Q: What does PET-OMat-S (machine-learned potential) give for As4 Hf1 Nb1 in Cm, No. 8?
A: The lowest optical phonon at the zone centre (negative if imaginary) is 87.42 cm⁻¹.

Q: What does DFT-LDA give for C2 Ge1 Si1 in P3m1, No. 156 ((11-20) plane strained biaxially by +3.6%)?
A: The lowest optical phonon at the zone centre (negative if imaginary) is 205.0 cm⁻¹.

Task: estimate the DFT (PBEsol) result for a two-dimensional crystal of O1 Sn1 (both in-plane lattice constants changed by +2%).
Answer: lowest optical phonon at the zone centre (negative if imaginary) 106.6 cm⁻¹

Task: estimate the DFT (PBEsol) result for a two-dimensional crystal of Ni1 Se1 (both in-plane lattice constants changed by +2%).
Answer: lowest optical phonon at the zone centre (negative if imaginary) 60.97 cm⁻¹

Task: estimate the MACE-MPA-0 (machine-learned potential) result for Co2PdSi6 in P-3m1.
Answer: lowest optical phonon at the zone centre (negative if imaginary) 66.80 cm⁻¹

Task: estimate the DFT (PBEsol) result for NiAs-type SnCu in P6_3/mmc, No. 194 (+1% uniaxial deformation along [0001], cell otherwise fixed).
Answer: lowest optical phonon at the zone centre (negative if imaginary) 113.4 cm⁻¹

Task: estimate the DFT-LDA result for Al3 As1 P2 in P3m1, No. 156.
Answer: lowest optical phonon at the zone centre (negative if imaginary) 75.96 cm⁻¹ and mean electronic relative permittivity 8.671

Q: What does EAM (force field) give for Al4 Co3 Ni1 in R3, No. 146?
A: The lowest optical phonon at the zone centre (negative if imaginary) is 54.08 cm⁻¹.

Task: estimate the DFT (PBE) result for fluorite CdF2 in Fm-3m, No. 225 ((111) plane strained biaxially by +1.6%).
Answer: lowest optical phonon at the zone centre (negative if imaginary) 181.5 cm⁻¹, mean electronic relative permittivity 2.820, long-wavelength refractive index (mean over directions) 1.679 and birefringence (extraordinary less ordinary index) 0.006
As measured, unstrained CdF2 (Fm-3m) has a refractive index of 1.55 (at 589 nm). As measured, unstrained CdF2 (fluorite, Fm-3m) has an electronic permittivity of 2.4.

Q: What does MACE-MPA-0+D3(BJ) (machine-learned potential) give for Sc2 Se2 Te1 in R3m, No. 160 ((0001) plane strained biaxially by -1.5%)?
A: The lowest optical phonon at the zone centre (negative if imaginary) is 64.78 cm⁻¹.

Task: estimate the MACE-MPA-0 (machine-learned potential) result for Si2 Ta1 Zr1 in P4/mmm, No. 123.
Answer: lowest optical phonon at the zone centre (negative if imaginary) 75.35 cm⁻¹

Q: What does DFT (PBEsol) give for Ba2AlTaO6 in Fm-3m?
A: The lowest optical phonon at the zone centre (negative if imaginary) is 136.4 cm⁻¹.

Q: What does PET-OMat-S (machine-learned potential) give for Co2 Mo1 Ru2 Ta1 in Imm2, No. 44?
A: The lowest optical phonon at the zone centre (negative if imaginary) is -87.39 cm⁻¹.

Q: What does DFT (PBEsol) give for a two-dimensional crystal of Ga1 Se1 (both in-plane lattice constants changed by +4%)?
A: The lowest optical phonon at the zone centre (negative if imaginary) is 53.42 cm⁻¹.

Q: What does rigid-ion Morse (force field) give for MgZn3O4 in P-4m2 (+4.5% uniaxial strain along [110])?
A: The lowest optical phonon at the zone centre (negative if imaginary) is 114.0 cm⁻¹.

Q: What does SevenNet-0 (machine-learned potential) give for Cd2 P2 Sr1 in P-3m1, No. 164?
A: The lowest optical phonon at the zone centre (negative if imaginary) is 67.72 cm⁻¹.

Task: estimate the SevenNet-l3i5 (machine-learned potential) result for La1 O6 Sn2 Sr1 in R32, No. 155.
Answer: lowest optical phonon at the zone centre (negative if imaginary) -94.51 cm⁻¹

Task: estimate the DFT (PBEsol) result for a two-dimensional crystal of Cu2 S4 W1 (both in-plane lattice constants changed by +2%).
Answer: lowest optical phonon at the zone centre (negative if imaginary) 91.43 cm⁻¹

Q: What does PBE+D3 give for Ga3 Lu1 O6 in Cm, No. 8?
A: The lowest optical phonon at the zone centre (negative if imaginary) is 73.21 cm⁻¹.

Q: What does RPBE give for Ga1 N1?
A: The lowest optical phonon at the zone centre (negative if imaginary) is 132.9 cm⁻¹.

Q: What does Stillinger-Weber (force field) give for S1 Te1 Zn2 in P3m1, No. 156?
A: The lowest optical phonon at the zone centre (negative if imaginary) is 84.87 cm⁻¹.

Q: What does r2SCAN meta-GGA give for C1 Nb2 in P-3m1, No. 164 ((0001) plane strained biaxially by +0.5%)?
A: The lowest optical phonon at the zone centre (negative if imaginary) is 153.0 cm⁻¹.

Q: What does PET-OMat-S (machine-learned potential) give for Al2 B2 N3 Sb1 in Cm, No. 8?
A: The lowest optical phonon at the zone centre (negative if imaginary) is 12.11 cm⁻¹.

Q: What does PET-OMat-S (machine-learned potential) give for Cu2 Ga1 In1 O4 in P-3m1, No. 164 ((10-10) plane strained biaxially by +1.6%)?
A: The lowest optical phonon at the zone centre (negative if imaginary) is 44.17 cm⁻¹.

Q: What does optB86b-vdW give for In2 Sn1 in Fm-3m, No. 225 (in the Mg2Sn lattice)?
A: The lowest optical phonon at the zone centre (negative if imaginary) is 117.0 cm⁻¹.

Task: estimate the MACE-MPA-0+D3(BJ) (machine-learned potential) result for ScYO3 in R3c.
Answer: lowest optical phonon at the zone centre (negative if imaginary) 164.6 cm⁻¹

Q: What does DFT (PBE) give for Br3 Cs1 Mg1 in P6_3/mmc, No. 194?
A: The lowest optical phonon at the zone centre (negative if imaginary) is 22.47 cm⁻¹, the mean electronic relative permittivity is 2.960, the long-wavelength refractive index (mean over directions) is 1.720 and the birefringence (extraordinary less ordinary index) is 0.027.

Task: estimate the GFN1-xTB (tight binding) result for Mo1 Se4 W1 in P-6m2, No. 187 ((0001) plane strained biaxially by +1.6%, remaining dimensions unchanged) (remark: doubtful: it relaxed to a cell whose proportions differ from the given one's by over 8%).
Answer: lowest optical phonon at the zone centre (negative if imaginary) 17.58 cm⁻¹

Q: What does DFT-LDA give for Ge1 S2 Sn1 in Pmc2_1, No. 26?
A: The lowest optical phonon at the zone centre (negative if imaginary) is 45.99 cm⁻¹.

Task: estimate the MACE-MPA-0 (machine-learned potential) result for As1 Mo6 Si1 in Pm-3, No. 200.
Answer: lowest optical phonon at the zone centre (negative if imaginary) 103.0 cm⁻¹

Task: estimate the SevenNet-l3i5 (machine-learned potential) result for Cr1 N3 Nb2 in P-6m2, No. 187.
Answer: lowest optical phonon at the zone centre (negative if imaginary) -82.46 cm⁻¹

Task: estimate the DFT (PBEsol) result for Ge1 Hf2 O8 Sn1 in Immm, No. 71 (at a pressure of 5 GPa).
Answer: lowest optical phonon at the zone centre (negative if imaginary) 25.95 cm⁻¹